{"compound": "Pd2ZrAg", "space_group": "P63/mmc", "method": "r2SCAN+SOC", "atomic volume [Å³ per atom]": 17.9}
{"compound": "NbPd2", "space_group": "Immm", "method": "r2SCAN+SOC", "atomic volume [Å³ per atom]": 15.6}
{"compound": "CH5NO2", "space_group": "Pc", "method": "r2SCAN+D4", "atomic volume [Å³ per atom]": 8.5}
{"compound": "InTlCl6", "space_group": "R-3", "method": "SOGGA11", "atomic volume [Å³ per atom]": 30.7}